Q: What does ωB97M-V/SMD//B3LYP-D4 give for Ge-H oxidation in GeH$_{3}$-H by H$_{2}$O$_{2}$ with F⁻ in water (3 additional explicit water molecules, 1 M preassociated etchant, single-step oxidation) (remark: this method missed its lab check; probably too high, as this functional overestimates saddles with a long O-O bond)?
A: The electronic energy of the transition state relative to the separated reactants (Ge-O forms, H-O forms, Ge-H breaks, O-O breaks and H transfer) is 134.6 kJ/mol.